According to r2SCAN on HSE06 geometries, C substituting for N in h-boron nitride (at the measured lattice, charge 0, spin 1/2, about D3h symmetry, nucleus: B with 3 N at 1.44 to 1.46 Å, 2.9 Å from the atom with the most spin, mean of 3 alike) has a boron-11 quadrupole coupling constant (QCC) of 3.79 MHz and a local spin population from Voronoi analysis of 0.008 electrons.
At the HSE06 level, B on C's site in 3C-SiC (F-43m) (3C polytype, charge +1, spin 1, about C3v symmetry, nucleus: B with 4 Si at 1.93 to 2.02 Å, part of the defect and with the most spin) (remark: the ground state is unsure) shows a boron-11 quadrupole coupling constant (QCC) of -2.18 MHz, a quadrupolar asymmetry parameter η_Q of 0.00, a local spin population from Voronoi analysis of 0.621 electrons, a spin-up minus spin-down s occupation in the atom's PAW sphere of 0.017 electrons and an integrated p spin density inside the atomic PAW sphere of 0.357 electrons.
At the r2SCAN on HSE06 geometries level, B on Si's site next to Ga on Si's site in diamond cubic Si (Fd-3m) (charge -1, spin 1/2, about C3v symmetry, nucleus: B with 3 Si at 2.05 Å and 1 Ga at 2.32 Å, part of the defect and with the most spin) (remark: probably depends on the cell's size) shows a boron-11 quadrupole coupling constant (QCC) of 1.02 MHz and a local spin population from Voronoi analysis of 0.191 electrons.
At the HSE06 level, the B-vacancy pair (B_Si–V_O) in alpha-quartz silica (#154) (charge 0, spin 1/2, about C1 symmetry, nucleus: B with 3 O at 1.36 to 1.37 Å, part of the defect, 3.6 Å from the atom with the most spin) shows a boron-11 quadrupole coupling constant (QCC) of 3.31 MHz, a quadrupolar asymmetry parameter η_Q of 0.08, a local spin population from Voronoi analysis of 0.022 electrons and an integrated p spin density inside the atomic PAW sphere of -0.001 electrons.